PtZnSrO4 [P2/m, no. 10] by WC (remark: doubtful: it includes the strain energy of another functional's geometry) → mixing energy relative to Zn<sub>2</sub>PtO<sub>4</sub> and Sr<sub>2</sub>PtO<sub>4</sub> in the Cmmm structure -35.23 meV atom⁻¹